reaction Ti(CH3CH(CH3)O)2N* + H* → Ti(CH3CH(CH3)O)N* + CH3CH(CH3)OH* on N/Ti-terminated TiN(100) by rev-vdW-DF2 (remark: this method missed its lab check; the saddle is only one stage's, and another may be higher; DFT didn't follow the whole path) -> activation barrier from the separately adsorbed reactants 1.85 eV
a 6-atom Ti cluster on bare GaN(10-10), lowest form found, unreacted with the surface by GGA-PBEsol (remark: the same calculation in r2SCAN+rVV10 missed its lab check; a larger cell may hold a lower, longer shape; rests on an intact structure that is metastable against reacting with the surface) -> binding energy per atom against isolated adatoms (positive if bound) 0.16 eV, energy to detach one atom as an isolated adatom 0.53 eV, energy per atom relative to the bulk metal 0.70 eV, binding energy per atom against free atoms (positive if bound) 5.12 eV, energy to split into adsorbed clusters of 3 and 3 atoms 0.02 eV
methylated a-SiO₂ representing SiOCH, with surface densities of 2.8 nm⁻² for Si-CH₃ and 1.4 nm⁻² for OH, reaction AsH3 → AsH2* + H* (with the H going to the surface's O, opening one of the surface's Si-O bonds), 1.45 nm² surface unit cell by ωB97M-V//r2SCAN+rVV10 (remark: r2SCAN+rVV10 missed its lab check on barriers; a lower path may exist; one patch of a glass that a learned potential made; the slab may have a lower form) -> activation barrier (from the adsorbed state) 2.81 eV, transition-state energy (relative to the separated reactants) 2.41 eV
Al2O3 in R-3c, corundum-type structure, in tension along [10-11], other stresses relaxed by r²SCAN -> true tensile stress (at 1% tensile strain) 4.08 GPa, true tensile stress (at 2.5% tensile strain) 9.84 GPa, true tensile stress (at 5% tensile strain) 18.1 GPa, true tensile stress (at 7.5% tensile strain) 24.7 GPa, true tensile stress (at 10% tensile strain) 29.2 GPa, true tensile stress (at 12.5% tensile strain) 31.7 GPa
α-Ga2O3 in R-3c, Pt on Ga's site by DD-RSH-CAM (remark: this charge state isn't settled) -> distance from the Pt atom to its nearest neighbour, O (charge 0) 2.02 Å, displacement of the Pt atom from the lattice site (charge 0) 0.09 Å, distance from the Pt atom to its nearest neighbour, O (charge -1) 2.02 Å, displacement of the Pt atom from the lattice site (charge -1) 0.08 Å
clean silicon (100) surface with p(2×2) dimer buckling, band of the rock of CH3 bonded to Si (mixed with the antisymmetric Si-C stretch of CH3 bonded to Si; the 2nd highest in wavenumber of 3 such; 2 modes per cell) at the reacting site after the step SiMe3Cl → SiMe3* + Cl*, 1.2 nm² supercell by rev-vdW-DF2 (remark: not checked against measurements; the product may have lower forms) -> infrared intensity (per cell, field normal to the surface) 0.9 km/mol
gas-phase dissociation WF6(SMe2)⁺ (in loosely held pieces) → WF6⁺ + Me2S by ωB97M-V//ωB97X-D3(BJ) (remark: not checked against measurements) -> dissociation energy at 0 K 5.46 eV
3C-SiC, Er substituting for C, charge +3, Er relaxed off the site, like an interstitial beside a vacancy, no free-carrier scattering by PBEsol (partly with r2SCAN force constants) + T-matrix and Boltzmann transport (remark: the same calculation in r2SCAN missed its lab check on dopants that give free carriers; the defect's scattering is probably a little low; may not be converged in the phonon mesh; rough, as it's largely extrapolated to long waves; from a small supercell, whose images affect the defect strongly) -> lattice thermal conductivity at 300 K (1e21 defects/cm³) 28.7 W/(m K)
rutile TiO₂ in P4₂/mnm, Fᵢ defect by DD-RSH-CAM (remark: a lower state may be missing; the guest may have taken a host atom's site; this method missed its lab check) -> transition level above valence band (+1/-1) 2.53 eV, transition level below conduction band (+1/-1) 1.55 eV
MoOCl₄ + H₂O → Mo(OH)₂Cl₄ (addition, gas phase) by ωB97X-D3(BJ) -> H-O distance (broken bond, in the product) 4.07 Å, H-O Mayer bond order (broken bond, in the product) 0.00, Mo-O distance (new bond in the product) 1.82 Å, Mo-O Mayer bond order (new bond in the product) 1.26, H-O distance (new bond in the product) 0.97 Å, H-O Mayer bond order (new bond in the product) 0.92
hcp Ru(0001) / Sc-terminated CrB-type ScSi(010) junction, bottom layer first, 9 lower to 4 upper surface cells, strain at most 2.1%, close-packed rows parallel by r²SCAN (remark: this method missed its lab check; an idealized interface; a lower structure may exist) -> work of adhesion (between the lower Ru and the upper ScSi) 3.08 J/m²
HF₂⁻-mediated Si–N bond breaking in the Si(OH)₂F-NHSiH₃ cluster model of silicon nitride in water, 1 M etchant, 3 more waters treated explicitly, associative channel by ωB97M-V/C-PCM//B3LYP-D4 (remark: this method missed its lab check) -> Gibbs energy of the product complex relative to the separated reactants (25 °C) -38.9 kJ/mol
the reaction Al(C2H5)(Cp)* → Al(Cp)* + C2H5* on Al-terminated θ-CuAl2(001) by harmonic transition-state theory on r2SCAN+rVV10//rev-vdW-DF2 (remark: the same calculation in rev-vdW-DF2 missed its lab check on barriers; the path may not begin at the reactant's pose) -> log10 of the backward rate constant in s⁻¹ (300 °C, per site at unit coverages) 8.2
clean surface of InGaZnO₄ in the amorphous phase, surface In atom (bonded to 4 O, and to O of the adsorbate; 1.1 Å below the adsorbate-free surface's top heavy atom) beside reacted acetic acid (split into C2H3O2 (on In and Zn) and H (on O)), 0.86 nm⁻² coverage by r2SCAN on r2SCAN+rVV10 geometries (remark: one small patch, and a learned potential made the glass; other products may be lower) -> Bader charge of In (ground state) 1.92 e, Bader charge of In (with the core hole, counting its charge) 2.37 e
the reaction Al(CH3)F* → Al(CH3)* + F* on Mo(321) by optB88-vdW//rev-vdW-DF2 (remark: the same calculation in rev-vdW-DF2 missed its lab check) -> activation barrier from the adsorbed reactant 0.06 eV
ZrO₂:Sn (Pca2₁, Sn on 12.5% of cation sites), σ = 0, Zr₂₈Sn₄O₆₄ SQS (one configuration), homogeneous P reversal through Pbcm, O anions traversing the metal planes by r2SCAN+rVV10 (remark: this method missed its lab check; real films switch at far lower fields) -> intrinsic coercive field from the path's steepest slope (forward) 12.9 MV/cm, intrinsic coercive field from the path's steepest slope (backward) 13.0 MV/cm
amorphous Ta₂O₅ with 4.7×10¹⁴ OH/cm², reaction C5H13O3Si* + H2 → C5H14O3Si + H* at a full inhibitor layer of trimethoxy(propyl)silane (bound by Si(nPr)(OMe)3 + H* → SiC5H13O2* + CH4O; 1.6 per nm²), cell footprint 1.27 nm², gas pressure set to 10 Pa by transition-state theory on HSE06-D3(BJ)//r2SCAN+rVV10 (remark: r2SCAN+rVV10 missed its lab check on layers' densities and losses; one patch of a glass that a learned potential made; the slab has a lower form; with estimated vibrations) -> Arrhenius activation energy of the reaction from the adsorbed state (250 °C) 1.85 eV, log10 of the rate constant of the reaction from the adsorbed state in s⁻¹ (250 °C) -6.0, Arrhenius activation energy of desorption of the gaseous product (250 °C) 1.32 eV, log10 of the rate constant of desorption of the gaseous product in s⁻¹ (250 °C) 7.8, log10 of the reaction probability per collision (250 °C) -24.8
Li₂AgSn in F4̄3m, (001)-oriented single crystal, current direction [110], completely diffuse boundary scattering at the surfaces by r2SCAN + a Boltzmann size-effect model (remark: not checked against measurements; its bulk resistivity comes from a calculation that missed its lab check) -> square-wire resistivity at 295 K (5 nm wide) 33.8 μΩ cm, square-wire resistivity at 295 K (10 nm wide) 21.1 μΩ cm, square-wire resistivity at 295 K (20 nm wide) 14.7 μΩ cm
gas-phase dissociative ionization e⁻ + GaMe(CF3) → GaMe⁺ + CF3 + 2 e⁻ by PBE0-D3(BJ)//ωB97X-D3(BJ) (remark: not checked against measurements) -> thermochemical threshold energy at 0 K 9.12 eV
the (321) twin boundary in rutile SnO2 by HSE06 (remark: from thin grains and few k-points, so it can be tenths of an eV off) -> calculated band gap 2.49 eV, highest occupied level relative to the bulk valence band maximum 0.17 eV, lowest empty level relative to the bulk conduction band minimum -0.27 eV
m-HfO₂ (011) slab in vacuum (P21/c, 8 cation layers), per face and per 37 Å² cell: 3 O exchanged, each for 2 F by PBEsol on r2SCAN+rVV10 geometries (remark: not checked against measurements) -> surface energy (mean of both faces, relative to the crystal and free HF and H2O at 0 K) -0.6 J/m², energy relative to the bulk monoclinic (P21/c) phase and free HF and H2O at 0 K -182.8 meV per cation, energy change from the bare film (per O replaced by 2 F, taking up HF and giving off H2O, negative if favorable) -1.755 eV, magnitude of the difference between its faces' vacuum levels 0.00 eV
AlH(CH₃)₂* → AlH(CH₃)* + CH₃* on RuAl(100) by non-spin-polarized r2SCAN+rVV10//rev-vdW-DF2 (remark: the same calculation in rev-vdW-DF2 missed its lab check; these minima needn't be the lowest) -> forward barrier from the local minimum just before the transition state 0.807 eV, reverse barrier from the local minimum just after the transition state -0.018 eV
a-In–Ga–Zn–O with cation ratio In:Ga:Zn = 2:1:1, O atom (bonded to 2 In and 1 Ga; 2.30 Å from the defect) at an O vacancy (charge +2; the missing O was bonded to 2 In and 1 Ga; nearest metals In at 2.3 Å, Ga at 2.4 Å, In at 2.4 Å, In at 2.7 Å and Ga at 3.5 Å) by r²SCAN (remark: not checked against measurements; a learned potential made the glass; includes a lasting rearrangement of the glass; without the cell's charged background, about 0.2 eV higher per unit of positive charge; with the core hole its sign may differ) -> initial-state O 1s binding-energy shift (relative to its element's mean in the defect-free film) -0.11 eV, initial-state O 1s binding-energy shift (relative to the same atom without the defect) 0.15 eV
Mg-Zr co-doped wurtzite AlN with 16.7% Mg and 16.7% Zr on the cation sites, (0001) film, equibiaxial strain -1%, one SQS realization, cell contents Al₃₂Mg₈Zr₈N₄₈ by r2SCAN+rVV10 (remark: this method missed its lab check) -> optical permittivity perpendicular to c 4.93, optical permittivity along c 5.14
Ta₂N in P3̄m1 by r²SCAN (remark: not checked against measurements) -> ballistic conductance per area (across the (0001) plane) 0.921 ×10¹⁵ S/m², ballistic conductance per area (across the (10-10) plane) 0.706 ×10¹⁵ S/m², ballistic conductance per area (across the (11-20) plane) 0.708 ×10¹⁵ S/m², ballistic conductance per area (across the (10-11) plane) 0.760 ×10¹⁵ S/m², ballistic conductance per area (mean over all planes) 0.775 ×10¹⁵ S/m²
scission by HF(aq) with H₃PO₄(aq) of the Si–N bond in the Si(NHSiH₃)₂F-NHSiH₃ cluster model of SiN_x, reactants plus 3 explicit H2O, preformed etchant complex conc. 1 M, associative mechanism by ωB97M-V/SMD//B3LYP-D4 (remark: this method missed its lab check; the change with temperature is unreliable; ωB97M-V's Si-N barriers are far below those from measured etch rates) -> Gibbs energy barrier at 80 °C (largest rise from the reactants or any minimum reached first, even off the path) 72.6 kJ/mol, log10 of the Eyring rate per bond in s⁻¹ (80 °C, 1 mol/L of preassociated etchant) 2.1, Gibbs energy barrier at 160 °C (largest rise from the reactants or any minimum reached first, even off the path) 71.2 kJ/mol, log10 of the Eyring rate per bond in s⁻¹ (160 °C, 1 mol/L of preassociated etchant) 4.4
gas-phase reaction GaEt3 → GaHEt2 + C2H4 by transition-state theory on ωB97M(2)//PBE0-D3(BJ) (remark: not checked against measurements) -> log10 of the high-pressure rate constant in s⁻¹ (200 °C) -3.6, log10 of the high-pressure rate constant in s⁻¹ (300 °C) -0.7, log10 of the high-pressure rate constant in s⁻¹ (400 °C) 1.4
asymmetric 44.4° grain boundary (1 -11 5)/(-1 -1 1) (Σ21) in fluorite NiSi2 by r²SCAN -> radius of the largest interstitial hole, to the nearest nucleus 2.63 Å
amorphous Si3N4 with 4.3 NH2 and 4.3 NH per nm², reaction Mo(MeCp)(CO)2(NO) → Mo(MeCp)(CO)(NO)* + CO (Mo(MeCp)(CO)2(NO) = dicarbonyl(methylcyclopentadienyl)(nitrosyl)molybdenum), 1.16 nm² cell by r2SCAN+rVV10 (remark: its edge-sharing tetrahedra may be unusually reactive; one patch of a glass that a learned potential made; the slab has a lower form) -> length of the new Mo-N bond in the product 2.22 Å
amorphous InGaO_x (In/Ga = 1/2), O atom (bonded to 1 In and 2 Ga; 3.46 Å from the defect) at an O vacancy (charge 0; the missing O was bonded to 2 In and 2 Ga; nearest metals Ga at 1.5 Å, In at 1.9 Å, In at 2.3 Å, Ga at 2.5 Å and Ga at 3.4 Å) by LAK on r2SCAN geometries (remark: such values missed their lab check; a learned potential made the glass) -> quadrupole coupling C_Q of ¹⁷O 2.50 MHz
WI₃* on Si-terminated t-WSi₂(112) by rev-vdW-DF2 (remark: this method missed its lab check) -> adsorption energy (negative if bound) -6.09 eV, formation energy (against W(s), HI(g) and H2(g)) -4.20 eV
a-In–Ga–Zn–O with cation ratio In:Ga:Zn = 3:2:1, In atom (bonded to 5 O; 3.16 Å from the defect) at interstitial H (charge -1; as a hydroxyl; nearest metals Ga at 2.3 Å, Zn at 2.5 Å, Ga at 2.6 Å, In at 2.8 Å and In at 2.8 Å) by HSE06 on r2SCAN geometries (remark: such values missed their lab check, which had only other elements; a learned potential made the glass; metals trap two of the electrons, and in HSE06 such forms are almost never as stable as charge +1; includes a lasting rearrangement of the glass) -> quadrupole coupling C_Q of ¹¹⁵In -108 MHz